DFT results

CuLiNaPS₄ in I4̄ by HSE06 (remark: doubtful: the cell and its end members may not have kept one structure) → formation energy referenced to the I4̄ phases of Na₂CuPS₄ and Li₂CuPS₄ -16.26 meV/atom